{"formula": "KLaGeS4", "sg": "P21", "case": "neutral S self-interstitial, pure-element reservoirs, 28-atom supercell", "xc": "PET-OMat-S (machine-learned potential)", "formation energy [eV]": 0.61}
{"formula": "In3La2YGa3", "sg": "Amm2", "xc": "PET-OMAD-S (machine-learned potential)", "bulk modulus [GPa]": 61}